First-principles data

## CuAu-ordered GaAs$_{0.5}$Sb$_{0.5}$
PET-OMAD-S+D3(BJ) (machine-learned potential) results
shear modulus (Hill average): 33.69 GPa
Young's modulus (Hill average): 85.53 GPa
elastic constant C11: 111.0 GPa
elastic constant C12: 26.17 GPa
elastic constant C13: 47.65 GPa
elastic constant C33: 91.04 GPa

## V$_{6}$PtSi (space group #200)
DFT-PBE results
remark: doubtful
shear modulus (Hill average): 91.32 GPa
Young's modulus (Hill average): 239.3 GPa
elastic constant C11: 350.4 GPa
elastic constant C12: 140.5 GPa
elastic constant C44: 83.22 GPa
Poisson's ratio (Hill average): 0.310

## wurtzite gallium antimonide (space group #186)
WC results
shear modulus (Hill average): 29.47 GPa
Young's modulus (Hill average): 73.97 GPa
elastic constant C11: 93.89 GPa
elastic constant C12: 32.65 GPa
elastic constant C13: 23.23 GPa
elastic constant C33: 107.0 GPa
measured: GaSb (phase not stated): shear modulus = 34.2 GPa (isotropic average); GaSb (zincblende, F-43m): Young's modulus = 88 GPa (isotropic polycrystal average)

## In2GaAl3P6 (space group Cm)
PET-OMat-S (machine-learned potential) results
shear modulus (Hill average): 40.56 GPa
Young's modulus (Hill average): 102.5 GPa